Calculated properties

Calculations on hexagonal La(OH)$_{3}$(11$\bar{2}$0) surface (terminated by 2 H, with O and O beneath, from the bulk band edges) with r²SCAN yield an E$_{vac}$ − E$_{CBM}$ of 1.4 eV.
With HSE, we obtain for Bi$_{2}$W$_{2}$O$_{9}$(100) surface (Pbcn) (terminated by half a layer of O, with O and W beneath, from the bulk band edges) an E$_{vac}$ − E$_{CBM}$ of 5.2 eV.
With r²SCAN+rVV10, we obtain for the (0001) surface of gamma-GaSe (R3m) (ending in Se over Ga, from the bulk band edges) an E$_{vac}$ − E$_{CBM}$ of 3.8 eV. When GaSe (phase not stated) is measured, the electron affinity is 3.35 eV.
With r²SCAN+U, we obtain for TiVF$_{6}$(210) surface (Fm$\bar{3}$m) (terminated by F (out of TiVF$_{4}$), with half a layer of F, TiVF$_{3}$ (out of TiVF$_{4}$) and 2 F beneath, from the bulk band edges) an E$_{vac}$ − E$_{CBM}$ of 4.7 eV.
Calculations on RhSiTe(100) surface (P2$_{1}$/c) (Te-terminated, with Rh beneath, from the bulk band edges) with HSE yield an E$_{vac}$ − E$_{CBM}$ of 4.4 eV.
With r²SCAN, we obtain for Ba$_{3}$MgSb$_{2}$O$_{9}$(10$\bar{1}$0) surface (P6$_{3}$/mmc) (terminated by Ba$_{2}$O$_{2}$ (out of Ba$_{2}$Sb$_{2}$O$_{2}$), with 2 O, 2 Sb (out of Ba$_{2}$Sb$_{2}$O$_{2}$) and 4 O beneath, from the bulk band edges) an E$_{vac}$ − E$_{CBM}$ of 1.0 eV.
With HSE, we obtain for AgCuHgSiSe$_{4}$(101) surface (I$\bar{4}$) (terminated by half a layer of Hg, with Se beneath, from the bulk band edges) an E$_{vac}$ − E$_{CBM}$ of 4.7 eV.
Calculations on Cs$_{2}$DyCl$_{5}$(001) surface (Pnma) (Cs-terminated, with Cl and 2 Cl beneath, from the bulk band edges) with HSE (remark: 4f levels left out) yield an E$_{vac}$ − E$_{CBM}$ of 1.0 eV.